Calculated properties

When the reaction Mg-O-H* + SiMe3(NMe2) → Mg-O-SiMe3* + HNMe2 (next cycle's ligand exchange; following O-H* + MgCp2 → O-Mg(C5H5)* + CpH and then O-Mg(C5H5)* + H2O → O-Mg(OH)* + CpH; the grafted Mg is bonded to two O and one OH of the surface) on hydroxylated α-cristobalite SiO2(101) (single silanols, 4.9 OH/nm²) (1.63 nm² supercell) is calculated with rev-vdW-DF2//r2SCAN+rVV10 (remark: not checked against measurements; the reference surface relaxed to a lower form; the starting fragment isn't quite the equation's), the ΔE_ads of the pre-reaction complex (negative when bound) is -1.00 eV. We ran ωB97M-V//r2SCAN+rVV10 on the ligand transfer F* + HBr → Br* + HF, which hands Br to a top Mg atom (originally bonded to 5 F) on MgF2(110) surface (1.58 nm² surface cell) (remark: not checked against measurements) and found that its ΔE_ads before reaction (negative if bound) is -0.71 eV. When the reaction Ti(NMe2)4 → Ti(NMe2)3* + NMe2* (dissociative adsorption) on monoclinic ZrO2(-111), bare (1.33 nm² supercell) is calculated with HSE06-D3(BJ)//r2SCAN+rVV10 (remark: not checked against measurements), the ΔE_ads of the pre-reaction complex (negative when bound) is -3.23 eV, the product energy relative to the isolated reactants is -2.53 eV and the reaction energy referenced to the separated reactants, for the most favorable site found is -3.91 eV. When the reaction O-H* + AlCl3 → O-AlCl2* + HCl (first ligand exchange) on hydroxylated cubic bixbyite In2O3(111) with 3.4 bridging OH groups per nm² (1.78 nm² surface cell) is calculated with HSE06-D3(BJ)//r2SCAN+rVV10 (remark: not checked against measurements), the adsorption energy of the reactant before it reacts (negative values mean binding) is -3.37 eV, the energy of the separated products relative to the separated reactants is -1.94 eV, the energy of the separated products relative to the separated reactants, at the best site found is -2.11 eV, the ΔE_rxn from the separated reactants to the adsorbed products, prior to desorption is -2.34 eV and the desorption energy E_des (gaseous product) is 0.40 eV. We ran RPBE//r2SCAN+rVV10 on the ligand transfer O* + BF3 → O-BF2* + F*, which hands F to a top Mg atom (originally bonded to 5 O) on bare (100) facet of MgO (1.41 nm² surface cell) (remark: not checked against measurements) and found that its ΔE_ads before reaction (negative if bound) is -1.24 eV and its ΔE_rxn (separated reactants → product) is 0.42 eV. We ran HSE06-D3(BJ)//r2SCAN+rVV10 on the reaction H2O(g) → OH* + H* (dissociative adsorption) at two neighbouring top atoms (bare C and bare C) on 4H-SiC(000-1), otherwise H-terminated (0.98 nm² surface cell) (remark: not checked against measurements) and found that its adsorption energy of the reactant before it reacts (negative values mean binding) is -0.31 eV and its reaction energy ΔE, separated reactants → product is -2.84 eV. We ran r2SCAN+rVV10 on the ligand transfer F* + Hacac → acac* + HF, which hands acac to a top Sn atom (originally bonded to 5 O and 1 F) on fluorinated rutile SnO2(110), with 9.3 F per nm² (1.29 nm² cell) (remark: not checked against measurements; its electronic state is in doubt; sensitive to the slab's thickness) and found that its ΔE_ads before reaction (negative if bound) is -0.83 eV. When the ligand transfer F* + SiCl2(CH3)2 → Cl* + SiFCl(CH3)2, which hands Cl to a top Pb atom (originally bonded to 7 F) on β-PbF2(111) slab (1.35 nm² surface cell) is calculated with r2SCAN+rVV10 (remark: not checked against measurements), the ΔE_ads before reaction (negative if bound) is -0.71 eV. When the etch step (*Ge)Ge(OH)3 + HF(g) → *GeH + GeF(OH)3(g) (HF breaking the last Ge-Ge back bond) on Ge(111), with one H on each top Ge atom (1.25 nm² cell) is calculated with rev-vdW-DF2//r2SCAN+rVV10 (remark: not checked against measurements), the ΔE_ads prior to reaction (< 0 when bound) is -0.59 eV, the ΔE_rxn with reactants and products at infinite separation is 0.23 eV, the ΔE (separated reactants → adsorbed products) is -0.02 eV and the desorption energy E_des of the volatile product is 0.24 eV. We ran RPBE//r2SCAN+rVV10 on the ligand transfer F* + AlH(CH3)2 → H* + AlF(CH3)2, which hands H to a top Li atom (originally bonded to 5 F) on LiF(100) surface (1.18 nm² surface cell) (remark: not checked against measurements) and found that its ΔE_ads before reaction (negative if bound) is -0.44 eV. We ran r2SCAN+rVV10 on the reaction SiH3CH3(g) → SiH3* + CH3* (dissociative adsorption) at two top atoms that face each other across a trough (bare Si and bare Si) on otherwise H-terminated Si(110) (1.25 nm² surface cell) (remark: not checked against measurements) and found that its adsorption energy of the reactant before it reacts (negative values mean binding) is -0.23 eV and its reaction energy ΔE, separated reactants → product is -2.21 eV. We ran rev-vdW-DF2//r2SCAN+rVV10 on the reaction C3H8(g) → CH(CH3)2* + H* (dissociative adsorption; CH(CH3)2 goes to the Al atom and H to the N atom) at two bonded surface atoms (bare Al and bare N) on clean AlN(11-20) (1.07 nm² cell) (remark: not checked against measurements) and found that its ΔE_ads of the pre-reaction complex (negative when bound) is -0.50 eV and its product energy relative to the isolated reactants is -0.55 eV. We ran r2SCAN+rVV10 on the reaction H2S → SH* + H* (dissociative adsorption) on uncovered TiN(100) surface (1.16 nm² surface cell) (remark: not checked against measurements; its electronic state is in doubt) and found that its adsorption energy of the reactant before it reacts (negative values mean binding) is -0.57 eV and its reaction energy ΔE, separated reactants → product is -0.82 eV. We ran HSE06-D3(BJ)//r2SCAN+rVV10 on the etch step (*N)3Si(NH2) + HF(g) → (*N)2SiF(NH2) + *NH (HF breaking the Si-N back bond) on amorphous Si3N4 slab bearing 4.3 NH2 and 4.3 NH per square nanometer of surface (at the Si atom initially coordinated to four N atoms at 1.73, 1.73, 1.79 and 1.79 Å, breaking the 1.79 Å bond, 1.16 nm² supercell) (remark: not checked against measurements; one patch of a glass that a learned potential made; one site of one small amorphous model; the surface is metastable, as it has a lower form) and found that its ΔE_ads prior to reaction (< 0 when bound) is -0.94 eV. We ran HSE06-D3(BJ)//r2SCAN+rVV10 on the etch step COF2(g) → COF (on 1 Ga and 1 O) + F (on 2 Zn), with the surface's O-Ga and In-O formed (COF2 breaking its C-F bond) on pristine amorphous InGaZnO4 (1.16 nm² surface cell) (remark: not checked against measurements; one patch of a glass that a learned potential made; the adsorbed state is a chemically bound adduct; the path starts from an adduct) and found that its ΔE_ads prior to reaction (< 0 when bound) is -1.27 eV. We ran r2SCAN+rVV10 on the ligand transfer F* + SiCl3(CH3) → Cl* + SiFCl2(CH3), which hands Cl to a top Sn atom (originally bonded to 6 F) on SnF4(001) surface (1.65 nm² surface cell) (remark: not checked against measurements) and found that its ΔE_ads before reaction (negative if bound) is -0.41 eV, its ΔE (separated reactants → separated products) is -0.82 eV, its ΔE_rxn (separated reactants → adsorbed products, before desorption) is -1.27 eV and its desorption energy of the product molecule is 0.45 eV. We ran rev-vdW-DF2//r2SCAN+rVV10 on the reaction MoF6 → MoF5* + F* (dissociative adsorption) on uncovered Pt(111) surface (1.07 nm² surface cell) (remark: not checked against measurements; a structure isn't fully relaxed; its electronic state is in doubt) and found that its adsorption energy of the reactant before it reacts (negative values mean binding) is -0.38 eV. We ran RPBE//r2SCAN+rVV10 on the etch step (*O)Si(OH)3 + H2O(g) → *OH + Si(OH)4(g) (H2O breaking the last Si-O back bond; once the site has reacted with 2 H2O) on amorphous Si2N2O with 1.7 NH2, 3.4 OH and 3.4 NH per nm² (at the Si that starts bonded to O at 1.62, O at 1.62, O at 1.63 and O at 1.63 Å, whose 1.62 Å bond breaks, 1.18 nm² cell) (remark: not checked against measurements; one patch of a glass that a learned potential made; one site of one small amorphous model; the surface is metastable, as it has a lower form) and found that its ΔE_ads prior to reaction (< 0 when bound) is -0.15 eV. When the reaction SbH3(g) → SbH2* + H* (dissociative adsorption; SbH2 goes to the Ge atom and H to the Sn atom) at neighbouring atoms of two dimers in one row (bare Ge and bare Sn) on clean Ge(001)-2×1 (2.56 nm² cell) is calculated with HSE06-D3(BJ)//r2SCAN+rVV10 (remark: not checked against measurements), the adsorption energy of the reactant before it reacts (negative values mean binding) is -1.01 eV and the reaction energy ΔE, separated reactants → product is -1.45 eV. When the reaction WF6 → WF5* + F* (dissociative adsorption) on m-HfO2(-111) (clean) (1.31 nm² surface cell) is calculated with rev-vdW-DF2//r2SCAN+rVV10 (remark: not checked against measurements), the adsorption energy of the reactant before it reacts (negative values mean binding) is -2.11 eV, the reaction energy ΔE, separated reactants → product is -2.22 eV and the energy of reaction from isolated reactants to product, at the best site identified is -2.23 eV. When the reaction AsH3(g) + CH3* → AsH2* + CH4(g) (exchange with a surface group; the molecule's H atom bonds to the surface group's C atom, and the rest of the molecule stays on the surface) at a surface Al atom on otherwise adsorbate-free AlSb(110) surface (H on an adjacent Sb, 1.61 nm² surface cell) is calculated with r2SCAN+rVV10 (remark: not checked against measurements), the adsorption energy of the reactant before it reacts (negative values mean binding) is -0.88 eV, the energy of the separated products relative to the separated reactants is -0.80 eV, the ΔE_rxn from the separated reactants to the adsorbed products, prior to desorption is -1.02 eV and the desorption energy E_des (gaseous product) is 0.22 eV. We ran RPBE//r2SCAN+rVV10 on the etch step HF(g) → F (on 1 Y) + H (on 1 O) (HF splitting its H-F bond, starting over Y and O) on fluorinated Y2O3(111) surface of the bixbyite phase at a F coverage of 9.3 nm⁻² (1.94 nm² surface cell) (remark: not checked against measurements; the surface has many forms, and lower ones may exist) and found that its ΔE_ads before reaction (negative if bound) is -0.30 eV and its ΔE_rxn (separated reactants → product) is -1.00 eV. When the reaction O-In(NMe2)2* + H2O → O-In(NMe2)(OH)* + HNMe2 (co-reactant's ligand exchange; following O-H* + In(NMe2)3 → O-In(NMe2)2* + HNMe2; the grafted In is bonded to one O and two OH of the surface) on β-phase Ga2O3(010) surface after hydroxylation, with areal densities of 5.8 nm⁻² for terminal OH and 5.8 nm⁻² for bridging OH (1.37 nm² surface cell) is calculated with RPBE//r2SCAN+rVV10 (remark: not checked against measurements), the adsorption energy of the reactant before it reacts (negative values mean binding) is 0.04 eV, the energy of the separated products relative to the separated reactants, at the best site found is -1.34 eV and the ΔE_rxn from the separated reactants to the adsorbed products, prior to desorption is -0.40 eV. We ran RPBE//r2SCAN+rVV10 on the etch step CF3I(g) → CF3 (on 1 O and 1 Ti) + I (on 1 Ti), with the surface's Ti-O parted (CF3I breaking its C-I bond) on bare anatase TiO2(001) (1.28 nm² cell) (remark: not checked against measurements; the surface is metastable, as it has a lower form) and found that its ΔE_ads before reaction (negative if bound) is -0.30 eV and its ΔE_rxn (separated reactants → product) is -1.39 eV.